Calculated properties

crystal  case  method  remark  total electron-impact ionization cross section at 50 eV [Å²]  total electron-impact ionization cross section at 70 eV [Å²]  total electron-impact ionization cross section at 100 eV [Å²]  total electron-impact ionization cross section at 200 eV [Å²]  total electron-impact ionization cross section at 500 eV [Å²]  total electron-impact ionization cross section at 1000 eV [Å²]
gaseous SiF(NMe2)2  name: bis(dimethylamido)fluorosilicon  binary-encounter-Bethe (BEB) theory on G0W0 levels//ωB97X-D3(BJ)  not checked against measurements  19.6  21.0  20.5  16.5  9.75  5.93
gaseous Ta(NEt2)3  name: tris(diethylamido)tantalum  binary-encounter-Bethe (BEB) theory on G0W0 levels//ωB97X-D3(BJ)  not checked against measurements  50.4  52.3  50.1  39.0  22.6  13.6
gaseous HfF(NMe2)  name: (dimethylamido)fluorohafnium  binary-encounter-Bethe (BEB) theory on G0W0 levels//ωB97X-D3(BJ)  not checked against measurements  14.5  15.1  14.6  11.6  6.84  4.17
gaseous Co(CO)(NO)(thf)  name: carbonyl(nitrosyl)(tetrahydrofuran)cobalt  binary-encounter-Bethe (BEB) theory on G0W0 levels//ωB97X-D3(BJ)  not checked against measurements; spin-contaminated  20.7  22.7  23.1  19.7  12.4  7.79
gaseous Mo(CO)2  name: dicarbonylmolybdenum  binary-encounter-Bethe (BEB) theory on G0W0 levels//ωB97X-D3(BJ)  not checked against measurements; a ground state's spin is unsure  13.0  13.7  13.4  10.8  6.50  3.98
gaseous IrCp(CO)(NH3)  name: ammine(carbonyl)(cyclopentadienyl)iridium  binary-encounter-Bethe (BEB) theory on G0W0 levels//ωB97X-D3(BJ)  not checked against measurements  27.0  28.1  27.1  21.5  12.6  7.65
gaseous Zn(NH2)  name: amidozinc  binary-encounter-Bethe (BEB) theory on G0W0 levels//ωB97X-D3(BJ)  not checked against measurements  5.86  6.24  6.22  5.36  3.55  2.30
gaseous Mo(iPrCp)H  name: hydrido(isopropylcyclopentadienyl)molybdenum  binary-encounter-Bethe (BEB) theory on G0W0 levels//ωB97X-D3(BJ)  not checked against measurements; a ground state's spin is unsure  27.3  28.3  27.1  21.1  12.2  7.38
gaseous Co(NMe2)  name: (dimethylamido)cobalt  binary-encounter-Bethe (BEB) theory on G0W0 levels//ωB97X-D3(BJ)  not checked against measurements; a ground state's spin is unsure; spin-contaminated  13.0  13.8  13.7  11.4  7.14  4.47
gaseous LaCl2  name: lanthanum dichloride  binary-encounter-Bethe (BEB) theory on G0W0 levels//ωB97X-D3(BJ)  not checked against measurements  13.8  13.8  12.9  9.62  5.39  3.20
gaseous Si(OMe)  name: methoxosilicon  binary-encounter-Bethe (BEB) theory on G0W0 levels//ωB97X-D3(BJ)  not checked against measurements  8.25  8.51  8.13  6.32  3.67  2.21
gaseous ZrH2Cl  name: chlorodihydridozirconium  binary-encounter-Bethe (BEB) theory on G0W0 levels//ωB97X-D3(BJ)  not checked against measurements; a structure keeps a stray imaginary mode  9.57  9.70  9.14  6.94  3.95  2.36